## pristine W(110), reaction MoCl5 → MoCl4* + Cl* at a full inhibitor layer of butanal (bound by butanal → C4H7O* + ½ H2; 4.0 per nm²), less one molecule per cell,, 1.48 nm² cell
rev-vdW-DF2//r2SCAN+rVV10 results
remark: not checked against measurements; other bonds change too; the inhibitors move aside, over an unknown barrier
saddle-point energy relative to the isolated reactants: -3.27 eV
energy barrier with respect to the adsorbed state: 0.79 eV
inhibitor-induced shift in transition-state energy (inhibited minus uninhibited surface, each at its best site): 2.87 eV
final-state energy with products adsorbed, relative to reactants at infinite separation: -3.22 eV

## amorphous HfO2 with 6.7 OH per 100 Å² of surface, reaction O-H* + GaMe3 → O-GaMe2* + CH4 (GaMe3 = trimethylgallium) at a full inhibitor layer of butanethiol (bound by BuSH + OH* → C4H9S* + H2O; 3.3 per nm²), 1.19 nm² cell
r2SCAN+rVV10 results
remark: not checked against measurements; one patch of a glass that a learned potential made
saddle-point energy relative to the isolated reactants: 0.10 eV
energy barrier with respect to the adsorbed state: 1.07 eV
inhibitor-induced shift in transition-state energy (inhibited minus uninhibited surface, each at its best site): 0.75 eV
final-state energy with products adsorbed, relative to reactants at infinite separation: -1.09 eV
ΔE_r for non-interacting reactants going to non-interacting products: -0.86 eV

## methylated amorphous SiO2 with 2.8 × 10¹⁴ Si-CH3/cm² and 1.4 × 10¹⁴ OH/cm² (SiOCH model), reaction O-H* + Ru(EtCp)2 → O-Ru(EtCp)* + EtCpH (Ru(EtCp)2 = bis(ethylcyclopentadienyl)ruthenium) at a full inhibitor layer of (3-aminopropyl)triethoxysilane (bound by APTES + H* → SiC7H18NO2* + C2H6O; 0.7 per nm²), 1.45 nm² cell
rev-vdW-DF2//r2SCAN+rVV10 results
remark: not checked against measurements; one patch of a glass that a learned potential made; the slab may have a lower form
saddle-point energy relative to the isolated reactants: 1.97 eV
energy barrier with respect to the adsorbed state: 2.73 eV
inhibitor-induced shift in transition-state energy (inhibited minus uninhibited surface, each at its best site): 0.77 eV
final-state energy with products adsorbed, relative to reactants at infinite separation: 1.20 eV
ΔE_r for non-interacting reactants going to non-interacting products: 2.62 eV

## Ru(0001) with a (2×2) overlayer of 0.25 ML O in hcp hollow sites, reaction MoO2Cl2 → MoO2Cl* + Cl* at a full inhibitor layer of aniline (bound by aniline → C6H6N* + ½ H2; 4.0 per nm²), 1.76 nm² cell
r2SCAN+rVV10 results
remark: not checked against measurements; from a constrained structure, not a true saddle; the inhibitors move aside, over an unknown barrier; the top may be a constrained point on the way into the layer
saddle-point energy relative to the isolated reactants: 0.35 eV
energy barrier with respect to the adsorbed state: 1.07 eV

## TiN(100) (clean surface), reaction CCTBA → Co2(CO)6* + C6H10* (CCTBA = dicobalt hexacarbonyl tert-butylacetylene) at a full inhibitor layer of butanethiol (bound by BuSH → C4H9S* + ½ H2; 5.6 per nm²), 1.78 nm² cell
optB88-vdW//r2SCAN+rVV10 results
remark: not checked against measurements; a structure isn't fully relaxed; a surface atom is drawn up, over an unknown barrier; from a constrained structure, not a true saddle; its electronic state is in doubt; the reference layer relaxed to a lower form
saddle-point energy relative to the isolated reactants: 5.91 eV
energy barrier with respect to the adsorbed state: 6.71 eV

## pristine Cu(111), reaction SiH3(NSi2H6) → SiH2(NSi2H6)* + H* at a full inhibitor layer of butanethiol (bound by BuSH → C4H9S* + ½ H2; 6.1 per nm²), less one molecule per cell,, 1.48 nm² cell
optB88-vdW//r2SCAN+rVV10 results
remark: not checked against measurements; from a constrained structure, not a true saddle; the top may be a constrained point on the way into the layer
saddle-point energy relative to the isolated reactants: 0.65 eV
energy barrier with respect to the adsorbed state: 1.30 eV
inhibitor-induced shift in transition-state energy (inhibited minus uninhibited surface, each at its best site): 0.87 eV